{"compound": "TaNi2Ru (001)", "space_group": "P4/mmm", "system": "without spin polarization", "method": "PBEsol", "surface energy σ [J/m²]": 2.93}
{"compound": "Cs2Cu2ThS4 (100)", "space_group": "Pnnm", "method": "r2SCAN", "surface energy σ [J/m²]": 0.28}
{"compound": "AuSnO4 (010)", "space_group": "Cmmm", "method": "r2SCAN", "surface energy σ [J/m²]": 0.69}
{"compound": "Na5WSbSe8 (111)", "space_group": "Pnc2", "method": "r2SCAN+rVV10", "surface energy σ [J/m²]": 0.27}
{"compound": "MnGe", "space_group": "P213", "system": "(110) surface", "method": "r2SCAN", "surface energy σ [J/m²]": 0.87}
{"compound": "Na14Cd3Sb4O20", "space_group": "P-1", "system": "(100) surface", "method": "r2SCAN", "surface energy σ [J/m²]": 0.73}
{"compound": "MnP-type palladium monosilicide (012)", "method": "r2SCAN+rVV10", "surface energy σ [J/m²]": 1.52}
{"compound": "FePdP", "space_group": "P-62m", "system": "(20-21) surface", "method": "r2SCAN", "surface energy σ [J/m²]": 1.24}